Computed values

Formula & Case & Method & Remark & E$_a$ from the adsorbed reactant [eV] \\
\hline
the reaction CH2CHCH2* → CH2CCH2* + H* on Mo(111) & - & rev-vdW-DF2 & this method missed its lab check & 0.75 \\
elementary step CH$_3$CH(CH$_3$)CH(CH$_3$)CH$_3$* + * → CH$_3$CH(CH$_3$)C(CH$_3$)CH$_3$* + H* on RuAl(100) with Al termination & - & RPBE//rev-vdW-DF2 & the reactant is unbound in this method, so this means little & 2.14 \\
reaction star-C4* → CCC* + C* on Co/Si-terminated CoSi(100) & star-C4: three bare carbon atoms around a fourth & rev-vdW-DF2 & this method missed its lab check & 1.50 \\
CH$_3$CHCHC* → CH$_2$CHCHC* + H* on Ru(10$\bar{1}$1) & - & r2SCAN+rVV10//rev-vdW-DF2 & the same calculation in rev-vdW-DF2 missed its lab check & 0.28 \\
reaction Ti(cyclo[CCHCHCHCH])Cl3* → TiCl3* + cyclo[CCHCHCHCH]* on Al-terminated γ-TiAl(110) & - & optB88-vdW//rev-vdW-DF2 & the same calculation in rev-vdW-DF2 missed its lab check & 0.56 \\
SiBrI$_3$_ads → SiI$_3$_ads + Br_ads on silicon-terminated tetragonal MoSi$_2$(112) & - & RPBE//rev-vdW-DF2 & the reactant is unbound in this method, so this means little & 0.12 \\
reaction Ta((CH3)3CN)(N(CH3)2)* → Ta((CH3)3CN)* + N(CH3)2* on Si-terminated TaSi2(10-12) & - & RPBE//rev-vdW-DF2 & the barrier may be too low, as DFT didn't follow the whole path & 1.26 \\
CH$_2$C(O)CHC(O)O* → CH$_2$C(O)CHCO* + O* on Cu(111) & - & optB88-vdW//rev-vdW-DF2 & the same calculation in rev-vdW-DF2 missed its lab check & 1.04 \\
elementary step CH$_3$CH$_2$CH$_2$* + * → CH$_3$CHCH$_2$* + H* on Mo$_3$Si(110) with Si termination & - & RPBE//rev-vdW-DF2 & - & 1.25 \\
elementary step CH$_3$CH(O)CH$_2$NCH$_2$* → CH$_3$CH(O)CH$_2$NCH* + H* on the Ni-terminated (100) surface of δ-Ni$_2$Si (axes b < a < c) & - & RPBE//rev-vdW-DF2 & - & 0.67 \\
reaction Ni(CH2CHCH2)(Cp)* → Ni(cyclo[CCHCHCHCH])(CH2CHCH2)* + H* on Ni(111) & - & RPBE//rev-vdW-DF2 & the reactant is unbound in this method, so this means little & 0.42 \\
elementary step C$_2$H$_6$* → 2CH$_3$* on CoSi$_2$(110) (Co/Si-terminated) & - & RPBE//rev-vdW-DF2 & the reactant is unbound in this method, so this means little & 2.76 \\
elementary step CHNH* → CH* + NH* over silicon-terminated ZrSi$_2$(021) indexed with c < a < b & - & rev-vdW-DF2 & this method missed its lab check & 0.77 \\
elementary step cyclo[CH(SiCl$_2$)CHCHCHCH]_ads → Cp_ads + SiCl$_2$_ads at the nickel/silicon-terminated NiSi(111) surface & - & optB88-vdW//rev-vdW-DF2 & the same calculation in rev-vdW-DF2 missed its lab check; the barrier may be too low, as DFT didn't follow the whole path & 0.44 \\
PF$_2$O* → PF$_2$* + O* on Co(0001) & - & RPBE//rev-vdW-DF2 & - & 1.22 \\
the reaction AlH3F* → AlH2F* + H* on Al-terminated Al3Ta(110) & - & rev-vdW-DF2 & this method missed its lab check; only an estimate, as no saddle converged; the top lies below the separated reactants or products & -0.05 \\